{"compound": "[Fe(C₂H₃N₃)₂(H₂O)₄]3+ in water", "system": "octahedral, sextet, ligand bound by 2 ring N, protonated at ring N ×2; ligand, in any protonation state: 1,2,4-triazole", "method": "B3LYP-D4/C-PCM with 12 explicit outer waters", "mean bond length from Fe to the ligand's ring N [Å]": 2.121, "mean bond length from Fe to water [Å]": 2.041, "number of hydrogen bonds donated to the outer waters": 9, "number of hydrogen bonds accepted from the outer waters": 4}
{"compound": "[Fe(C₃H₄N₂)(OH)(H₂O)₄]2+ cation in aqueous media", "system": "octahedral, sextet, ligand bound by 1 ring N, protonated at ring N; ligand, in any protonation state: pyrazole", "method": "B3LYP-D4/C-PCM with 12 explicit outer waters", "mean bond length from Fe to the ligand's ring N [Å]": 2.110, "mean bond length from Fe to hydroxide [Å]": 1.882, "mean bond length from Fe to water [Å]": 2.098, "number of hydrogen bonds donated to the outer waters": 8, "number of hydrogen bonds accepted from the outer waters": 2}